DFT-r2SCAN predicts that GaFeBi₂O₆ [R3] has an atomic volume of 12.4 Å^3/atom. r2SCAN+rVV10 predicts that Pt₅Ni₄ [I4/mmm] has an atomic volume of 13.2 Å^3/atom.